[GGA-PBEsol] BaZn2Sn2 (space group P4/nmm, no. 129), r2SCAN-relaxed structure: product ρλ of resistivity and mean free path (constant mean free path, along a) = 16.9 ×10⁻¹⁶ Ω m², product ρλ of resistivity and mean free path (constant mean free path, along c) = 71.1 ×10⁻¹⁶ Ω m², product ρλ of resistivity and mean free path (constant mean free path, from the conductivity's mean over directions) = 22.7 ×10⁻¹⁶ Ω m²
[HSE] wurtzite ZnO (space group P63mc), Rh on Zn's site, net spin 1 μB at charge +2 and 2 μB at charge +1: mass-weighted displacement ΔQ between the charge states (+2/+1) = 2.50 amu^½ Å, largest displacement of an atom between the charge states (+2/+1) = 0.23 Å
[GGA-PBEsol] Ti (space group P6_3/mmc, no. 194), pure shear stress on the (0001) plane in the [2-1-10] direction (remark: the same calculation in r2SCAN missed its lab check; in r2SCAN the structure is unstable, or nearly so, even before it's strained; sensitive to the electronic smearing; earlier instabilities weren't tested): ideal shear strength (first peak of the true stress) = 5.11 GPa
[DD-PBE0] interstitial H in amorphous Ga2O3, 180-atom sample no. 8, Fermi level at the conduction band minimum, against ½H2 (remark: a learned potential made the glass; not checked against measurements): formation energy at the most stable site (charge +1) = 0.55 eV, formation energy at the most stable site (charge -1, counting only the hydride at -1) = -0.30 eV
[RPBE on rescaled rev-vdW-DF2 geometries] Al-terminated (001) surface of θ-CuAl2 with one first-layer Al atom replaced by P (remark: the same calculation in rev-vdW-DF2 missed its lab check on pure metals): substitution energy (P taken from gaseous PH3 minus 3/2 H2, Al returned to solid Al) = 0.07 eV, segregation energy (from the like site 4.7 Å deep, negative if this site is favored) = -0.74 eV
[r²SCAN+rVV10] Ru(EtCp)2 adsorbed on bare bixbyite In2O3(111), adsorbed without dissociation, 0.56/nm²: shortest nonbonded distance from adsorbate H to surface In = 2.43 Å, largest change in C-C bond length on adsorption = 0.013 Å, largest change in Ru-C bond length on adsorption = -0.012 Å
[r²SCAN+rVV10] bare Si(100), with buckled dimers (p(2×2)), O atom (in OH; bonded to H, and to Si of the surface) of reacted acetylacetone (enol) (split into C5H7O (on Si) and OH (on Si)), coverage 0.85 per nm² (remark: other products may be lower): bond length O-H = 0.96 Å, bond length O-Si (to the surface) = 1.66 Å, height above the adsorbate-free surface's top heavy atom = 1.2 Å
[r²SCAN+rVV10] amorphous Al2O3 with 7.2 OH per nm², reaction O-[C4H12NSi]* + MoF6 → O-MoF5* + [C4H12NSi]F at a full inhibitor layer of bis(dimethylamino)dimethylsilane (bound by SiMe2(NMe2)2 + H* → SiC4H12N* + C2H7N; 1.8 per nm²), 1.11 nm² cell (remark: not checked against measurements; an unconfirmed saddle; one patch of a glass that a learned potential made; the slab has a lower form): transition-state energy (relative to the separated reactants) = -0.31 eV
[RPBE] B substituting for Si at the coincidence interface of tetragonal MoSi2(110) with β-Si3N4(0001), one solute atom per 0.53 nm², matched at 3:1 surface cells, rotated by 29.9°, Si3N4 strained by 3.1% and 2.8% (remark: not checked against measurements; an idealized interface, with no sites tried inside the Si3N4; the solute relaxes over 1 Å off that site): segregation energy from a substitutional site in bulk MoSi2 (negative if bound) (most stable site) = -0.84 eV
[r²SCAN] Rh (space group Fm-3m, no. 225), free-standing (111) slab, 1.1 nm thick,, 5-atomic-layer slab, ordered F adsorption on the top side at 8 × 10¹⁴ atoms/cm², conduction along [10-1] at 300 K, site-projected within atomic spheres: share of the ballistic conductance (on the adsorbed F) = 0.9 %, share of the ballistic conductance (layer 1 from the top) = 20.6 %, share of the ballistic conductance (layer 2 from the top) = 19.2 %, share of the ballistic conductance (layer 3 from the top) = 16.7 %, share of the ballistic conductance (layer 4 from the top) = 20.4 %, share of the ballistic conductance (layer 5 from the top) = 22.3 %
[r²SCAN] φ-AgIn2 (space group I4/mcm) (remark: not checked against measurements): product ρλ of resistivity and mean free path (constant mean free path, along a) = 9.54 ×10⁻¹⁶ Ω m², product ρλ of resistivity and mean free path (constant mean free path, along c) = 9.69 ×10⁻¹⁶ Ω m², product ρλ of resistivity and mean free path (constant mean free path, averaged over directions) = 9.59 ×10⁻¹⁶ Ω m²
[B2GP-PLYP-D3(BJ)//ωB97X-D3(BJ)] gas-phase dissociation CH2(SiMe3)2 → CH2SiMe3 + SiMe3, parent molecule: bis(trimethylsilyl)methane (remark: not checked against measurements): bond dissociation energy at 0 K = 3.89 eV
[rev-vdW-DF2//r²SCAN+rVV10] Ru(0001) with a terrace Cl coverage of 4.0 nm⁻², etch step *RuO3 + *Cl → RuO3Cl(g) (the Ru is an adatom, and takes Cl from the terrace), surface area of 1.01 nm² per cell (remark: not checked against measurements; the open-shell product is less sure; the product is barely a minimum): desorption energy of the gaseous product = 4.90 eV
[scalar-relativistic LDA] neutral C atom interacting with a neutral Ag atom in vacuum, lowest-energy state found, with respect to the isolated atoms (remark: not checked against measurements): interaction energy (0.45 Å apart) = 790.9 eV, interaction energy (0.5 Å apart) = 591.3 eV, interaction energy (0.6 Å apart) = 332.3 eV, interaction energy (0.7 Å apart) = 185.0 eV, interaction energy (0.8 Å apart) = 104.7 eV, interaction energy (0.9 Å apart) = 60.59 eV
[r²SCAN+rVV10//rev-vdW-DF2] adsorbed BO on Si-terminated tetragonal MoSi2(112) (remark: the same calculation in rev-vdW-DF2 missed its lab check): formation energy (against BH3(g), H2O(g) and H2(g)) = -1.65 eV
[HSE06 on r²SCAN geometries] amorphous oxide with a metal composition of In:Ga:Zn = 5:1:3, O atom (neighbours In at 2.06 Å (which has 6 O), In at 2.08 Å (5 O), In at 2.09 Å (5 O), In at 2.46 Å (6 O); 3.97 Å from the defect) at interstitial H (charge -1; as H on metal; nearest metals In at 1.8 Å, In at 2.1 Å, Zn at 2.3 Å, In at 3.2 Å and In at 3.3 Å) (remark: such values missed their lab check; a learned potential made the glass; usually not the lowest form at this charge; includes a lasting rearrangement of the glass): quadrupole coupling C_Q of ¹⁷O = 3.79 MHz, field-gradient asymmetry η = 0.30
[ωB97M-V//ωB97X-D3(BJ)] gaseous RuF(CO)2, name: dicarbonylfluororuthenium (remark: not checked against measurements; a ground state's spin is unsure): adiabatic ionization energy = 8.96 eV
[LC-ωPBE-D3(BJ)/SMD//B3LYP-D4] oxidation of the Ga–P bond in the GaP cluster model GaCl2(H2O)-PH2 by H2O2 in aqueous solution, multistep oxidation in 1 M etchant with 3 extra explicit solvent waters (remark: this method missed its lab check; B3LYP-D4 and ωB97M-V disagree, so the saddle may be misplaced; the metal has fewer neighbors than in many solids, so may react far more easily than its film; the metal may hold too few waters; ωB97M-V's barriers on metals are below measured ones): Gibbs energy barrier at 25 °C (largest rise from the reactants or any minimum reached first) = 123.9 kJ/mol, log10 of the Eyring rate per bond in s⁻¹ (25 °C, 1 mol/L of etchant) = -8.9
[r²SCAN] interstitial O in amorphous InGaZnO4 of low density (4.75 g/cm³), at a site where it rests at charge 0 as a peroxide ion, with O bonded to Ga at 1.90 Å, Ga at 1.95 Å, and O bonded to Zn at 2.07 Å, In at 2.33 Å, Fermi level at the conduction band minimum, against ½O2 (remark: a learned potential made the glass; not checked against measurements, and a related check on crystals missed; one site in one model): formation energy (charge 0) = 0.81 eV, formation energy (charge -2) = -0.92 eV
[r²SCAN with HSE06 band edges] ZrO2 (space group Pca21), Rh on Zr's site, with the pure elements as reservoirs (remark: not checked against measurements): formation energy with Fermi level in mid gap = 9.32 eV, most stable charge with Fermi level in mid gap = -1 e
[r²SCAN] amorphous oxide of Ga and Zn in the atomic ratio 1:2, O atom (bonded to 1 Ga and 3 Zn; 3.25 Å from the defect) at interstitial H (charge +1; as a hydroxyl; nearest metals Ga at 2.4 Å, Zn at 2.5 Å, Zn at 2.6 Å, Ga at 2.8 Å and Zn at 3.1 Å) (remark: such values missed their lab check; a learned potential made the glass): quadrupole coupling C_Q of ¹⁷O = 2.43 MHz, field-gradient asymmetry η = 0.86
[transition-state theory on rev-vdW-DF2//r²SCAN+rVV10] clean Mo(110) surface, reaction ZnEt2 → C4H9Zn* + H* (by C-H scission; ZnEt2 = diethylzinc) at a full inhibitor layer of aniline (bound by aniline → C6H6N* + ½ H2; 2.6 per nm²), at a gas pressure of 10 Pa, in a 1.54 nm² simulation cell (remark: not checked against measurements; assumes that the H is carried off; its electronic state is in doubt; the inhibitors move aside, over an unknown barrier; with estimated vibrations): log10 of the net rate per site in s⁻¹, ignoring competing reactions (150 °C) = -17.6, log10 of the net rate per site in s⁻¹, ignoring competing reactions (250 °C) = -14.2, log10 of the net rate per site in s⁻¹, ignoring competing reactions (350 °C) = -11.9
[scalar-relativistic r²SCAN] neutral P atom interacting with a neutral S atom in vacuum, lowest-energy state found, with respect to the isolated atoms (remark: not checked against measurements): interaction energy (0.125 Å apart) = 11995.1 eV, interaction energy (0.15 Å apart) = 8764.6 eV, interaction energy (0.2 Å apart) = 5072.3 eV, interaction energy (0.25 Å apart) = 3188.4 eV, interaction energy (0.3 Å apart) = 2156.7 eV, interaction energy (0.35 Å apart) = 1559.1 eV
[RPBE//r²SCAN+rVV10] clean Si-terminated Ge(001)-(2×1), reaction PH3(g) → PH2* + H* (dissociative adsorption) at the two atoms of one dimer (bare Si and bare Si), A = 2.56 nm² per surface cell (remark: not checked against measurements): adsorption energy before reaction (negative if bound) = -0.67 eV, reaction energy (from the separated reactants to the product) = -1.72 eV
[DD-r²SCAN] HfZrO4 (space group Pc, no. 7), hydrogen interstitial (H_i), spin-polarized, total moment 0 μB at charge state +1 and 1 μB at charge state 0 (remark: one charge is never the lowest (negative U); such values missed their lab check): vertical photoionization energy (electron release from charge 0) = 1.96 eV
[r²SCAN on r²SCAN+rVV10 geometries] FSG (SiOF) with 7 at.% F (modeled as Si36F8O68), reaction Si-F + HF → Si-F + HF of one molecule with one Si-F bond, at one 1.58 Å bond picked for a low transition state, with the attacked Si bonded to F at 1.58, O at 1.60, O at 1.61 and O at 1.61 Å, and the leaving F to Si at 1.58 Å, the 2nd of 2 such (remark: not checked against measurements; the glass is a bond-switching model): energy of the molecule beside the bond before it reacts (relative to the free gas and the empty glass) = -0.33 eV
[r²SCAN+rVV10] SiO2 layer on Si(110), Si dangling bond (backed by three Si, a centre of the Pb family) near the interface, 0.9 Å into the Si from interface 1, total charge 0, reaction: Si• + H2 → Si-H + H (remark: one path at one site in one model; the released atom ends up bonded, not free; the same calculation in HSE06 missed its lab check): forward barrier = 0.97 eV, reverse barrier = 0.86 eV, reaction energy (final less initial state) = 0.10 eV
[GGA-PBEsol] cubic diamond (C), vanadium interstitial, in the most stable geometry along its diffusion pathway (remark: a rival form or path lies close; the same calculation in r2SCAN missed its lab check): relaxation volume (charge 0) = 18.5 Å³
[r²SCAN+rVV10//rev-vdW-DF2] cyclo[C(CH)CHCHCHCH]_ad + O_ad → cyclo[C(C)CHCHCHCH]_ad + OH_ad on the (211) surface of Ir (remark: not checked against measurements): reaction energy (each species adsorbed separately) = -0.30 eV
[rev-vdW-DF2] Ni(111) with adsorbed CHCHC(CHC)CHCH (remark: this method missed its lab check): formation energy (against CH4(g) and H2(g)) = 7.54 eV
[HISS] monoclinic HfO2 (space group P21/c), Hg on Hf's site, net spin 1 μB at charge -3 and 0 μB at charge -4, in a metastable form at charge -3 (remark: one charge is never the lowest (negative U); it has rearranged away from the named sites; such values missed their lab check): relaxation energy (charge -3, from the geometry of charge -4) = 1.46 eV, Huang Rhys factor (charge -3, from the geometry of charge -4) = 88, effective phonon energy (charge -3, along the -3/-4 configuration coordinate) = 14 meV, relaxation energy (charge -4, from the geometry of charge -3) = 1.68 eV, Huang Rhys factor (charge -4, from the geometry of charge -3) = 82, effective phonon energy (charge -4, along the -3/-4 configuration coordinate) = 18 meV
[HSE] AlN, substitutional germanium impurity at the nitrogen site (GeN), spin-polarized, total moment 1 μB at charge state 0 and 0 μB at charge state -1 (remark: such values missed their lab check): relaxation energy (charge 0, from the geometry of charge -1) = 0.70 eV, Huang Rhys factor (charge 0, from the geometry of charge -1) = 14, effective phonon energy (charge 0, along the 0/-1 configuration coordinate) = 41 meV, relaxation energy (charge -1, from the geometry of charge 0) = 0.71 eV, Huang Rhys factor (charge -1, from the geometry of charge 0) = 14, effective phonon energy (charge -1, along the 0/-1 configuration coordinate) = 42 meV